When tetragonal GeIn₅S₄ [#87] is calculated with GGA-PBEsol, the density of states within about 0.4 eV of the Fermi level is 0.257 states/eV per atom. When YPtSn [P31m] is calculated with HSE, the density of states within about 0.4 eV of the Fermi level is 0.269 states/eV per atom.